Simulation summary

Calculations on the Ge$_\text{Al}$ defect in ordered Ga$_{0.25}$Al$_{0.75}$P (P-43m) (ordered alloy, elemental reference states for all atomic chemical potentials) with hybrid DFT (HSE06) (remark: not checked against measurements) yield a formation energy with Fermi level in mid gap of 1.40 eV, a most stable charge with Fermi level in mid gap of 1 e and a formation energy with Fermi level at valence band top (charge +1) of 0.25 eV.

Calculations on the Co$_\text{i}$ defect in ordered ZnSe$_{0.25}$S$_{0.75}$ (P-43m) (ordered alloy, elemental reference states for all atomic chemical potentials) with rev-vdW-DF2 with HSE06 band edges (remark: a lower state may be missing; not checked against measurements) yield a formation energy with Fermi level in mid gap of 2.35 eV and a most stable charge with Fermi level in mid gap of 1 e.

With hybrid DFT (HSE06), we obtain for Ca on Ta's site in ferroelectric LiTaO3 (R3c) (with the pure elements as reservoirs) (remark: a hybrid suits this metal reservoir poorly; not checked against measurements) a formation energy with Fermi level in mid gap of 4.96 eV, a most stable charge with Fermi level in mid gap of -3 e, a formation energy with Fermi level at valence band top (charge +1) of 6.71 eV and a formation energy with Fermi level at valence band top (charge -3) of 13.10 eV.

Calculations on the Co$_\text{Zn}$ defect in ordered Mg$_{0.125}$Zn$_{0.875}$Se (F-43m) (ordered alloy, Wyckoff position 4b coordinated by 4 Se atoms at 2.47 Å on average, using elemental reservoirs) with rev-vdW-DF2 with HSE06 band edges (remark: not checked against measurements) yield a formation energy with Fermi level in mid gap of 1.67 eV and a most stable charge with Fermi level in mid gap of 0.00 e.

Calculations on the Ir$_\text{Ba}$ defect in tetragonal BTO (chemical potentials referenced to the elemental phases) with rev-vdW-DF2 with HSE06 band edges (remark: the perfect host is probably unstable at 0 K; not checked against measurements) yield a formation energy with Fermi level in mid gap of 8.31 eV and a most stable charge with Fermi level in mid gap of 1 e.

Calculations on the Nb$_\text{Ge}$ defect in ordered GeSe$_{0.75}$S$_{0.25}$ (P-1) (ordered alloy phase, 2i site with 1 S and 2 Se in the first coordination shell, ⟨d⟩ = 2.53 Å, atoms exchanged with pure-element reservoirs) with hybrid DFT (HSE06) (remark: a hybrid suits this metal reservoir poorly; not checked against measurements) yield a formation energy with Fermi level in mid gap of -0.25 eV, a most stable charge with Fermi level in mid gap of 0.00 e, a formation energy with Fermi level at valence band top (charge +2) of -0.88 eV, a formation energy with Fermi level at valence band top (charge +1) of -0.83 eV, a formation energy with Fermi level at valence band top (charge 0) of -0.25 eV and a formation energy with Fermi level at valence band top (charge -1) of 1.01 eV.

Calculations on the Na$_\text{i}$ defect in cubic dysprosia (chemical potentials referenced to the elemental phases) with r2SCAN with HSE06 band edges (remark: a lower state may be missing; the guest's 4f shell is frozen; not checked against measurements) yield a formation energy with Fermi level in mid gap of 0.36 eV.

With hybrid DFT (HSE06), we obtain for interstitial Li in InAl3As4 (P-43m) (an ordered alloy, with the pure elements as reservoirs) (remark: a lower state may be missing; not checked against measurements) a formation energy with Fermi level in mid gap of -0.43 eV, a most stable charge with Fermi level in mid gap of 1 e and a formation energy with Fermi level at valence band top (charge +1) of -1.51 eV.

Calculations on the Cu$_\text{Sb}$ defect in BiSbTe$_3$ (P2/m) (ordered alloy, elemental reference states for all atomic chemical potentials) with rev-vdW-DF2 with HSE06 band edges (remark: an unsure finite-size correction; not checked against measurements) yield a formation energy with Fermi level in mid gap of 0.55 eV and a most stable charge with Fermi level in mid gap of -2 e.

Calculations on the Ir$_\text{As}$ defect in monoclinic arsenic tritelluride (4i Wyckoff site, 6 Te neighbours, mean distance 2.87 Å, chemical potentials set to the elemental phases) with rev-vdW-DF2 with HSE06 band edges (remark: a lower state may be missing; not checked against measurements) yield a formation energy with Fermi level in mid gap of -0.46 eV and a most stable charge with Fermi level in mid gap of 0.00 e.

Calculations on the Pb$_\text{Al}$ defect in ordered In$_{0.5}$Al$_{0.5}$P (P-4m2) (chemical potentials referenced to the elemental phases) with rev-vdW-DF2 with HSE06 band edges (remark: not checked against measurements) yield a formation energy with Fermi level in mid gap of 2.48 eV and a most stable charge with Fermi level in mid gap of 1 e.

With hybrid DFT (HSE06), we obtain for the Ru$_\text{Mg}$ defect in normal spinel magnesium aluminum oxide (chemical potentials referenced to the elemental phases) (remark: a hybrid suits this metal reservoir poorly; not checked against measurements) a formation energy with Fermi level in mid gap of 6.84 eV, a most stable charge with Fermi level in mid gap of 0.00 e, a formation energy with Fermi level at valence band top (charge +3) of 0.66 eV, a formation energy with Fermi level at valence band top (charge +2) of 1.16 eV, a formation energy with Fermi level at valence band top (charge +1) of 3.56 eV and a formation energy with Fermi level at valence band top (charge 0) of 6.84 eV.